First-principles data

Compound & Space group & Case & Theory & Remark & Result \\
\hline
hexagonal YF3 & P63/m & oxygen replacing fluorine & r2SCAN with HSE06 band edges & - & emission width at 300 K (electron capture at charge 0) 0.82 eV \\
monoclinic CaGe2O5 & - & germanium antisite on the calcium site & r2SCAN with HSE06 band edges & further charges may be stable & emission width at 300 K (electron capture at charge +2) 0.77 eV \\
tetragonal ordered In0.5Al0.5P & P-4m2 & phosphorus antisite on the indium site & r2SCAN with HSE06 band edges & - & emission width at 300 K (hole capture at charge 0) 0.26 eV \\
Ba6Te3SeS2 & C2/m & N on Te's site, site 4g at 0 0.34 0 & r2SCAN+rVV10 with HSE06 band edges & - & emission width at 300 K (hole capture at charge -1) 0.47 eV \\